Simulation summary

Compound & Symmetry & Method & Result \\
\hline
BiPt$_{2}$Sc$_{5}$ & I4/mcm, no. 140 & r²SCAN & D$_{calc}$ 7.90 g/cm3; decomposition energy (negative if stable) 36 meV/atom; atomisation energy per atom 5.18 eV atom⁻¹; DOS at the Fermi level 0.92 per eV per atom \\
PaIr2BeB & I4mm & r²SCAN & D$_{calc}$ 14.99 g/cm3; atomisation energy per atom 6.82 eV atom⁻¹; DOS at the Fermi level 0.779 per eV per atom \\
Cr2Se2ICl & Pmm2 & r2SCAN+rVV10 & D$_{calc}$ 4.83 g/cm3; decomposition energy (negative if stable) 23 meV/atom; atomisation energy per atom 3.55 eV atom⁻¹ \\
CuSbSr & P6$_{3}$/mmc, no. 194 & r²SCAN & D$_{calc}$ 5.79 g/cm3; decomposition energy (negative if stable) -55 meV/atom; atomisation energy per atom 3.58 eV atom⁻¹ \\
Li6Ir3Sb & P-31m & r²SCAN & D$_{calc}$ 7.71 g/cm3; decomposition energy (negative if stable) 225 meV/atom; atomisation energy per atom 3.58 eV atom⁻¹; DOS at the Fermi level 0.56 per eV per atom \\
BaIn$_{2}$Pt & Cmcm, no. 63 & r²SCAN & D$_{calc}$ 8.61 g/cm3; decomposition energy (negative if stable) -21 meV/atom; atomisation energy per atom 3.91 eV atom⁻¹; DOS at the Fermi level 0.41 per eV per atom \\
Nb$_{2}$W & I4/mmm, no. 139 & r²SCAN & D$_{calc}$ 11.89 g/cm3; atomisation energy per atom 6.97 eV atom⁻¹; DOS at the Fermi level 0.99 per eV per atom \\
CaN$_{2}$Sn & R$\bar{3}$m, no. 166 & r²SCAN & D$_{calc}$ 5.94 g/cm3; decomposition energy (negative if stable) -85 meV/atom; atomisation energy per atom 4.33 eV atom⁻¹ \\